DFT results

## Co5Ag3 (space group P3m1), Au substituting for Ag (site 2 of 3), 8.33% Au
WC results
N(E) within ~0.4 eV of EF: 0.944 states/eV per atom
spin polarization around the Fermi energy: -66.13 %
cell spin magnetic moment: 33.33 μB
maximum local spin moment: 1.722 μB

## Ti₃Nb₂CN₄ (space group C2/m, #12), Hf substituting for Ti (Hf_Ti) (next to 2 C and 4 N), 16.7% Hf doping
DFT-LDA results
remark: doubtful: the cells may differ in a second way, such as a distortion that only some of them made, so their differences needn't come from the stated change
N(E) within ~0.4 eV of EF: 0.357 states/eV per atom

## Ca₃LaPt₈ (space group P3m1, #156)
MGGAC results
N(E) within ~0.4 eV of EF: 0.515 states/eV per atom

## PtAuAg₂ (space group Pmm2, #25)
r²SCAN+rVV10 results
N(E) within ~0.4 eV of EF: 0.339 states/eV per atom

## ScTiIr (space group P31m), Mn substituting for Ti, 1 in 9
BEEF-vdW results
N(E) within ~0.4 eV of EF: 1.066 states/eV per atom
spin polarization around the Fermi energy: -3.00 %
cell spin magnetic moment: 1.964 μB
maximum local spin moment: 3.359 μB

## Nb2MnSi2 (space group P4/mbm), Al substituting for Si, 1 in 12
HSE12s results
remark: not the ground state
N(E) within ~0.4 eV of EF: 0.306 states/eV per atom
spin polarization around the Fermi energy: 55.60 %
cell spin magnetic moment: 18.46 μB
maximum local spin moment: 4.171 μB

## Ba₈ZnGa₂ (space group P-1, #2), neutral H interstitial (Hᵢ), 33-atom simulation cell
DFT (r2SCAN) results
N(E) within ~0.4 eV of EF: 0.906 states/eV per atom

## BaCu₂Al₃ (space group P6/mmm, #191), Pd substituting for Cu (Pd_Cu), substitution level 1/12
DFT (r2SCAN) results
N(E) within ~0.4 eV of EF: 0.358 states/eV per atom

## Y4CoNi3Sn2 (space group Cm)
hybrid DFT (HSE06) results
N(E) within ~0.4 eV of EF: 0.501 states/eV per atom

## Sn₃Ge₈Si₃ (space group Cm, #8), Ga substituting for Ge (Ga_Ge) (site 5 of 8), substitution level 1/16
optB88-vdW results
N(E) within ~0.4 eV of EF: 0.135 states/eV per atom

## rock-salt TiC (space group Fm-3m, #225)
SG4 results
N(E) within ~0.4 eV of EF: 0.154 states/eV per atom

## Sc₃SiTe₂ (space group C2/m, #12)
GAM results
N(E) within ~0.4 eV of EF: 0.411 states/eV per atom

## Mn5Si3-type Y₅Si₃, Pb substituting for Y (Pb_Y) (8-fold site), substitution level 1/30
r²SCAN+rVV10 results
N(E) within ~0.4 eV of EF: 0.565 states/eV per atom

## NiCu₅Al₄ (space group P3m1, #156)
r²SCAN-L results
N(E) within ~0.4 eV of EF: 0.490 states/eV per atom

## Ti₆GeSi₂ (space group P31m, #157), Hf substituting for Ti (Hf_Ti) (11-fold site), substitution level 1/18
hybrid DFT (HSE06) results
N(E) within ~0.4 eV of EF: 0.437 states/eV per atom

## LaZn₅Ga₇ (space group C2, #5), neutral vacant Zn site (Va_Zn) (next to 6 Ga and 4 Zn), 26-atom simulation cell
vdW-DF2 results
N(E) within ~0.4 eV of EF: 0.369 states/eV per atom

## Ti₆Ga₂N (space group P4/mmm, #123), neutral antisite Ga on the Ti sublattice (Ga_Ti) (14-fold site), 36-atom simulation cell
hybrid DFT (HSE06) results
N(E) within ~0.4 eV of EF: 0.692 states/eV per atom

## Ca₃HfPd₄ (space group P4/mmm, #123)
BEEF-vdW results
remark: doubtful
N(E) within ~0.4 eV of EF: 0.518 states/eV per atom

## Ti5Cu (space group Cmmm), Pt substituting for Cu, 1 in 6
DFT (PBEsol) results
N(E) within ~0.4 eV of EF: 1.465 states/eV per atom

## NbV₃Te₈ (space group R-3m, #166)
DFT-LDA results
N(E) within ~0.4 eV of EF: 0.796 states/eV per atom
spin polarization around the Fermi energy: 23.69 %
maximum local spin moment: 0.956 μB

## TiTaC₂ (space group I4₁/amd, #141), N substituting for C (N_C), substitution level 1/16
DFT (r2SCAN) results
N(E) within ~0.4 eV of EF: 0.269 states/eV per atom

## Nb8AsP7 (space group Amm2)
hybrid DFT (HSE06) results
N(E) within ~0.4 eV of EF: 0.155 states/eV per atom

## Pt3Si (space group Pnma), Sn substituting for Si, 1 in 8
DFT (r2SCAN) results
N(E) within ~0.4 eV of EF: 0.289 states/eV per atom

## Nb₃AsSe₃ (space group P6₃/m, #176), Pb substituting for As (Pb_As), substitution level 1/4
SG4 results
N(E) within ~0.4 eV of EF: 0.476 states/eV per atom